DFT results

When rhombohedral lutetium oxide (Lu2O3) in No. 167 (temperature: 300) is calculated with Boltzmann equation in PET-MAD, on a structure that the potential relaxed and DFT didn't, the share of the lattice thermal conductivity that is tunnelling between modes at 300 K by the Boltzmann equation in a learned potential is 2.01 %, the share of the heat-carrying phonons' scattering that is by four-phonon collisions at 300 K by the Boltzmann equation in a learned potential is 5.0 %, the free path beyond which half of the heat is carried at 300 K by the Boltzmann equation in a learned potential is 119.5 nm, the lattice thermal conductivity along a at 300 K by the Boltzmann equation in a learned potential is 14.18 W/(m K), the lattice thermal conductivity along b at 300 K by the Boltzmann equation in a learned potential is 14.18 W/(m K) and the lattice thermal conductivity along c at 300 K by the Boltzmann equation in a learned potential is 15.08 W/(m K). As measured, Lu2O3 (bixbyite, Ia-3) has a thermal conductivity of 12.5 W/(m K) (303 K, undoped). As measured, Lu2O3 (cubic, Ia-3) has a thermal conductivity of 12.5 W/(m K).

We ran Boltzmann equation in PET-MAD, on a structure that the potential relaxed and DFT didn't on tetragonal copper mercury oxide (Cu2HgO4) in No. 88 (temperature: 300) and found that its share of the lattice thermal conductivity that is tunnelling between modes at 300 K by the Boltzmann equation in a learned potential is 8.01 %, its share of the heat-carrying phonons' scattering that is by four-phonon collisions at 300 K by the Boltzmann equation in a learned potential is 8.2 %, its free path beyond which half of the heat is carried at 300 K by the Boltzmann equation in a learned potential is 26.0 nm, its lattice thermal conductivity along a at 300 K by the Boltzmann equation in a learned potential is 4.59 W/(m K), its lattice thermal conductivity along b at 300 K by the Boltzmann equation in a learned potential is 4.59 W/(m K) and its lattice thermal conductivity along c at 300 K by the Boltzmann equation in a learned potential is 5.11 W/(m K).

We ran Boltzmann equation in PET-MAD, on a structure that the potential relaxed and DFT didn't on trigonal magnesium zinc oxide (Mg2ZnO3) in No. 164 (temperature: 300) and found that its share of the lattice thermal conductivity that is tunnelling between modes at 300 K by the Boltzmann equation in a learned potential is 4.73 %, its share of the heat-carrying phonons' scattering that is by four-phonon collisions at 300 K by the Boltzmann equation in a learned potential is 7.7 %, its free path beyond which half of the heat is carried at 300 K by the Boltzmann equation in a learned potential is 10.3 nm, its lattice thermal conductivity along a at 300 K by the Boltzmann equation in a learned potential is 13.15 W/(m K), its lattice thermal conductivity along b at 300 K by the Boltzmann equation in a learned potential is 13.15 W/(m K) and its lattice thermal conductivity along c at 300 K by the Boltzmann equation in a learned potential is 8.64 W/(m K).

When NiPtTeO6 in P312 (temperature: 300) is calculated with Boltzmann equation in PET-OMat, on a structure that the potential relaxed and DFT didn't, the share of the lattice thermal conductivity that is tunnelling between modes at 300 K by the Boltzmann equation in a learned potential is 1.41 %, the share of the heat-carrying phonons' scattering that is by four-phonon collisions at 300 K by the Boltzmann equation in a learned potential is 5.8 %, the free path beyond which half of the heat is carried at 300 K by the Boltzmann equation in a learned potential is 46.2 nm, the lattice thermal conductivity along a at 300 K by the Boltzmann equation in a learned potential is 13.73 W/(m K), the lattice thermal conductivity along b at 300 K by the Boltzmann equation in a learned potential is 13.73 W/(m K) and the lattice thermal conductivity along c at 300 K by the Boltzmann equation in a learned potential is 6.07 W/(m K).

We ran Boltzmann equation in PET-MAD, on a structure that the potential relaxed and DFT didn't on NaScS2 in P-3m1 (temperature: 300, grain: 20) and found that its share of the lattice thermal conductivity that is tunnelling between modes at 300 K by the Boltzmann equation in a learned potential is 2.09 %, its share of the heat-carrying phonons' scattering that is by four-phonon collisions at 300 K by the Boltzmann equation in a learned potential is 11.5 %, its free path beyond which half of the heat is carried at 300 K by the Boltzmann equation in a learned potential is 13.6 nm, its lattice thermal conductivity along a at 300 K by the Boltzmann equation in a learned potential is 8.07 W/(m K), its lattice thermal conductivity along b at 300 K by the Boltzmann equation in a learned potential is 8.07 W/(m K) and its lattice thermal conductivity along c at 300 K by the Boltzmann equation in a learned potential is 2.82 W/(m K).

We ran Boltzmann equation in PET-OMat, on a structure that the potential relaxed and DFT didn't on tetragonal magnesium nickel oxide (MgNiO2) in No. 129 (temperature: 300) and found that its share of the lattice thermal conductivity that is tunnelling between modes at 300 K by the Boltzmann equation in a learned potential is 1.65 %, its share of the heat-carrying phonons' scattering that is by four-phonon collisions at 300 K by the Boltzmann equation in a learned potential is 6.0 %, its free path beyond which half of the heat is carried at 300 K by the Boltzmann equation in a learned potential is 149.8 nm, its lattice thermal conductivity along a at 300 K by the Boltzmann equation in a learned potential is 27.03 W/(m K), its lattice thermal conductivity along b at 300 K by the Boltzmann equation in a learned potential is 27.03 W/(m K) and its lattice thermal conductivity along c at 300 K by the Boltzmann equation in a learned potential is 22.65 W/(m K).

We ran Boltzmann equation in PET-MAD, on a structure that the potential relaxed and DFT didn't on Zn3BeSe4 in P-43m (temperature: 300) and found that its share of the lattice thermal conductivity that is tunnelling between modes at 300 K by the Boltzmann equation in a learned potential is 1.06 %, its share of the heat-carrying phonons' scattering that is by four-phonon collisions at 300 K by the Boltzmann equation in a learned potential is 13.6 %, its free path beyond which half of the heat is carried at 300 K by the Boltzmann equation in a learned potential is 142.1 nm, its lattice thermal conductivity along a at 300 K by the Boltzmann equation in a learned potential is 17.91 W/(m K), its lattice thermal conductivity along b at 300 K by the Boltzmann equation in a learned potential is 17.91 W/(m K) and its lattice thermal conductivity along c at 300 K by the Boltzmann equation in a learned potential is 17.91 W/(m K).

When CoIn3O6 in R-3 (temperature: 300) is calculated with Boltzmann equation in PET-MAD, on a structure that the potential relaxed and DFT didn't, the share of the lattice thermal conductivity that is tunnelling between modes at 300 K by the Boltzmann equation in a learned potential is 2.47 %, the share of the heat-carrying phonons' scattering that is by four-phonon collisions at 300 K by the Boltzmann equation in a learned potential is 2.6 %, the free path beyond which half of the heat is carried at 300 K by the Boltzmann equation in a learned potential is 123.6 nm, the lattice thermal conductivity along a at 300 K by the Boltzmann equation in a learned potential is 15.99 W/(m K), the lattice thermal conductivity along b at 300 K by the Boltzmann equation in a learned potential is 15.99 W/(m K) and the lattice thermal conductivity along c at 300 K by the Boltzmann equation in a learned potential is 12.29 W/(m K).